Computed values

At the DFT (r2SCAN) level, Nb$_{3}$Mo$_{3}$Co$_{7}$ (R3m) (under uniaxial strain of -1% in the [0001] direction) shows an electronic DOS in a window of about ±0.4 eV centered on the Fermi energy of 1.121 states/eV per atom, an elastic strain energy of 1.712 meV/atom and a uniaxial stress (tension positive) of -4.278 GPa.

At the DFT-PBE level, Ta$_{3}$Nb$_{3}$C$_{2}$As$_{4}$ (P$\bar{3}$m1) shows an electronic DOS in a window of about ±0.4 eV centered on the Fermi energy of 0.701 states/eV per atom.

At the DFT-PBE level, ZrAu$_{4}$ (Pnma) (+3.38% shear deformation between [100] and [010]) shows an electronic DOS in a window of about ±0.4 eV centered on the Fermi energy of 0.336 states/eV per atom, an elastic strain energy of 1.807 meV/atom and a shear stress τ of 0.957 GPa.

According to WC, VNb2TaO8 (Pm) (+2.25% shear strain between [010] and [100]) has an electronic DOS in a window of about ±0.4 eV centered on the Fermi energy of 0.477 states/eV per atom, a spin polarization near E$_{F}$ of 33.55 % and a maximum atom-resolved spin moment of 1.764 μB.

According to DFT-PBE, PbSi$_{5}$C$_{5}$Sn (Cm) (at the lattice parameters of GeSi$_{5}$C$_{5}$Sn) (remark: doubtful) has an electronic DOS in a window of about ±0.4 eV centered on the Fermi energy of 0.163 states/eV per atom.

At the WC level, HfWO4 (Pmn21) (+2.4% biaxial strain in the (001) plane) shows an electronic DOS in a window of about ±0.4 eV centered on the Fermi energy of 0.404 states/eV per atom, an elastic strain energy of 10.08 meV/atom and a ⟨σ$_{∥}$⟩ (tension positive) of 5.584 GPa.

At the rVV10 level, W2Mo2SeTe7 (Pm) (+6.75% shear strain between [010] and [001]) shows an electronic DOS in a window of about ±0.4 eV centered on the Fermi energy of 0.322 states/eV per atom, an elastic strain energy of 6.849 meV/atom and a shear stress τ of 1.031 GPa.

At the optB88-vdW level, tetragonal MoTiSr3O7 (I4mm) shows an electronic DOS in a window of about ±0.4 eV centered on the Fermi energy of 0.235 states/eV per atom.

According to optB88-vdW, Pt$_{5}$Te$_{4}$ (P2$_{1}$/c) (at the lattice parameters of Pt$_{5}$Se$_{4}$) has an electronic DOS in a window of about ±0.4 eV centered on the Fermi energy of 0.303 states/eV per atom.

At the DFT-PBEsol level, IrAgCuAl$_{9}$ (P4mm) (under biaxial strain of +2.25% in the (001) plane, other dimensions fixed) shows an electronic DOS in a window of about ±0.4 eV centered on the Fermi energy of 0.355 states/eV per atom and a ⟨σ$_{∥}$⟩ (tension positive) of 5.173 GPa.

According to DFT (r2SCAN), ZrTiTaN$_{3}$ (P$\bar{3}$m1) (P$\bar{3}$m1 ordered phase, 33% dissimilar pairs) has an electronic DOS in a window of about ±0.4 eV centered on the Fermi energy of 0.385 states/eV per atom.

At the DFT (r2SCAN) level, Hf$_{3}$NbO$_{8}$ (P$\bar{4}$m2) (biaxially strained by -1.6% in the (110) plane) (remark: doubtful: the average over energy may be far from the value at the Fermi level itself, and can even change the other way) shows an electronic DOS in a window of about ±0.4 eV centered on the Fermi energy of 0.257 states/eV per atom.

According to DFT-PBE, TiV$_{2}$NbO$_{8}$ (C2/m) has an electronic DOS in a window of about ±0.4 eV centered on the Fermi energy of 0.480 states/eV per atom, a spin polarization near E$_{F}$ of 91.82 %, a G$_{H}$ of 98.21 GPa, a Young's modulus (Voigt–Reuss–Hill average) of 254.3 GPa, a maximum atom-resolved spin moment of 1.089 μB and a VRH Poisson's ratio of 0.295.

At the PBE+D3(BJ) level, TaAsCl (P$\bar{6}$m2) (P$\bar{6}$m2 ordered phase, 0% dissimilar pairs) shows an electronic DOS in a window of about ±0.4 eV centered on the Fermi energy of 0.489 states/eV per atom and a total energy minus that of the P$\bar{6}$m2 configuration in which 33% of pairs are unlike of -85.58 meV/atom.

According to DFT (r2SCAN), Ti$_{8}$CN$_{7}$ (Cmmm) (biaxially strained by +2% in the (001) plane) has an electronic DOS in a window of about ±0.4 eV centered on the Fermi energy of 0.404 states/eV per atom, an elastic strain energy of 14.68 meV/atom and a ⟨σ$_{∥}$⟩ (tension positive) of 12.00 GPa.

At the DFT (LDA) level, CaSnCuO$_{3}$ (P4mm) shows an electronic DOS in a window of about ±0.4 eV centered on the Fermi energy of 0.274 states/eV per atom.

At the DFT-PBEsol level, ZrTaTi$_{6}$Si$_{8}$ (Pmm2) (P = 4 GPa) shows an electronic DOS in a window of about ±0.4 eV centered on the Fermi energy of 0.570 states/eV per atom.

At the DFT (LDA) level, TiNbCrN$_{3}$ (P$\bar{3}$m1) (P$\bar{3}$m1 ordered phase, 33% dissimilar pairs) shows an electronic DOS in a window of about ±0.4 eV centered on the Fermi energy of 0.527 states/eV per atom, a spin polarization near E$_{F}$ of 7.79 % and a maximum atom-resolved spin moment of 1.760 μB.

At the PBEsol+U level, TiIr3O8 (C2/m) (+2.4% uniaxial strain along [010]) shows an electronic DOS in a window of about ±0.4 eV centered on the Fermi energy of 0.423 states/eV per atom.

At the DFT-PBEsol level, pyrite-type RhS$_{2}$ shows an electronic DOS in a window of about ±0.4 eV centered on the Fermi energy of 0.705 states/eV per atom.

At the DFT-PBE level, W$_{3}$Mo$_{5}$N$_{8}$ (P3m1) (under uniaxial strain of +2.4% in the [0001] direction) shows an electronic DOS in a window of about ±0.4 eV centered on the Fermi energy of 0.400 states/eV per atom.

At the SCAN level, Th2Sb2SeS (P21/m) (at 3 GPa) shows an electronic DOS in a window of about ±0.4 eV centered on the Fermi energy of 0.496 states/eV per atom.

According to DFT-PBE, Sc$_{5}$Al$_{2}$P$_{7}$ (C2/m) has an electronic DOS in a window of about ±0.4 eV centered on the Fermi energy of 0.155 states/eV per atom.

At the DFT-PBEsol level, CrGa$_{4}$ (C2/m) (biaxially strained by -1% in the (001) plane) shows an electronic DOS in a window of about ±0.4 eV centered on the Fermi energy of 0.497 states/eV per atom and a maximum atom-resolved spin moment of 2.459 μB.